DFT results

compound	system	method	remark	initial-state Zn 1s core-level binding energy shift relative to the Zn average in the defect-free film [eV]	initial-state Zn 1s core-level binding energy shift relative to the same atom in the defect-free structure [eV]
amorphous phase of InGaZnO4 (3 K/ps quench)	Zn atom (with a share of the trapped electrons; neighbours O at 2.06 and 2.08 Å; nearest metal Zn at 2.53 Å; 1.34 Å from the defect) at an O vacancy holding one H (charge -1; as H on metal; the missing O was bonded to 2 Ga and 2 Zn; nearest metals Zn at 1.3 Å, Zn at 1.6 Å, Ga at 2.3 Å, In at 2.8 Å and Ga at 3.2 Å)	r2SCAN	not checked against measurements; a learned potential made the glass; it may ionize in a larger cell; metals trap two of the electrons, and in HSE06 such forms are almost never as stable as charge +1; without the cell's charged background, about 0.2 eV higher per unit of positive charge; with the core hole its sign may differ	0.76	0.48